Within DFT (r2SCAN), rhombohedral Mg₂Cu₃Zn in No. 166 is found to have an optical dielectric constant (real part, 633 nm) of -17 and an ε″(633 nm) of 11.

Within DFT (r2SCAN), orthorhombic Ta₂Mo in No. 63 is found to have an optical dielectric constant (real part, 633 nm) of -0.99 and an ε″(633 nm) of 22.

orthorhombic Sc₃Pd₂Ga₇ in No. 65 was studied in DFT (r2SCAN), where its optical dielectric constant (real part, 633 nm) equals -2.5 and its ε″(633 nm) equals 21.

Within DFT (r2SCAN), orthorhombic ScHf₂Pd₄Ge₄ in No. 71 is found to have an optical dielectric constant (real part, 633 nm) of 6.5 and an ε″(633 nm) of 20.

tetragonal Hf₂Pd₃Cu in No. 99 was studied in DFT (r2SCAN), where its optical dielectric constant (real part, 633 nm) equals 7.2 and its ε″(633 nm) equals 6.9.

tetragonal ordered CuSe₀.₅S₀.₅ in No. 122 was studied in DFT (r2SCAN), where its optical dielectric constant (real part, 633 nm) equals -5.7 and its ε″(633 nm) equals 1.2.

Within DFT (r2SCAN), ZrRu2 in Fd-3m is found to have an optical dielectric constant (real part, 633 nm) of -12 and an ε″(633 nm) of 51.

orthorhombic BaRu₂C₂ in No. 70 was studied in DFT (r2SCAN), where its optical dielectric constant (real part, 633 nm) equals 12 and its ε″(633 nm) equals 16.

Within DFT (r2SCAN), trigonal PdPtAu in No. 156 is found to have an optical dielectric constant (real part, 633 nm) of -14 and an ε″(633 nm) of 19.

trigonal ordered Mg₀.₅Zn₀.₅RhGa in No. 164 was studied in DFT (r2SCAN), where its optical dielectric constant (real part, 633 nm) equals -1.5 and its ε″(633 nm) equals 11.

Within DFT (r2SCAN), orthorhombic ordered Hf₀.₅Zr₀.₅Pd in No. 38 is found to have an optical dielectric constant (real part, 633 nm) of -3.1 and an ε″(633 nm) of 18.

cubic Sc₃PtC in No. 221 was studied in DFT (r2SCAN), where its optical dielectric constant (real part, 633 nm) equals 3.4 and its ε″(633 nm) equals 15.